DFT results

F on Se's site in Cu2Al2TeSe3 (C2) (site 4c at 0.25 0.26 0.75, in the growth that favours it most) was studied in r²SCAN with HSE06 band edges, where its charge-state +1 formation energy (EF at the VB maximum) equals 1.12 eV, its charge-state 0 formation energy (EF at the VB maximum) equals 2.73 eV and its charge-state -1 formation energy (EF at the VB maximum) equals 4.12 eV.

the (0 0 1) orthorhombic TmSeO₃Cl surface (Pnma) (Cl termination above O, from the bulk band edges) was studied in hybrid DFT (HSE06) (remark: 4f levels left out), where its ionisation energy equals 8.51 eV.

Within r²SCAN+rVV10 with HSE06 band edges, a N-on-Te substitution in monoclinic GeNb₂Te₄ (P2₁/c) (site 4e at 0.37 0.74 0.12, in the growth that favours it most) is found to have a charge-state +1 formation energy (EF at the VB maximum) of 2.83 eV, a charge-state 0 formation energy (EF at the VB maximum) of 2.72 eV and a charge-state -1 formation energy (EF at the VB maximum) of 2.91 eV.

Within DD-RSH-CAM, a F-on-As antisite defect in tetragonal MgBaAsF (P4/nmm) (remark: further charges may be stable) is found to have an ε(+2/+1) − Ev of 1.24 eV, an Ec − ε(+2/+1) of 1.39 eV, an ε(+1/0) − Ev of 1.74 eV and an Ec − ε(+1/0) of 0.90 eV.

Within r²SCAN with HSE06 band edges, a Li vacancy defect in monoclinic Li₃SbO₄ (P2/c) (site 2f at 0.5 0.89 0.25) (remark: further charges may be stable) is found to have an ε(0/-1) − Ev of 1.67 eV and an Ec − ε(0/-1) of 3.48 eV.

Within DFT (r2SCAN), monoclinic MgCu₂SiSe₂S₂ (C2) is found to have an E_f of -0.74 eV atom⁻¹.

Within DFT (r2SCAN), the (1 1 0) cubic BiTi₃ surface (Pm3̄n) (Ti termination above Ti and Ti) is found to have a workfunction of 3.43 eV.

Within hybrid DFT (HSE06), a complex of a Te vacancy defect and a Cl-on-Te substitution in ZnTe (remark: Cl_Te–v_Te(0) can rearrange into a lower defect; the host may rearrange around Cl_Te–v_Te(0); v_Te can rearrange into a lower defect) is found to have a binding energy for neutral defects (isolated defects minus complex) of 1.04 eV.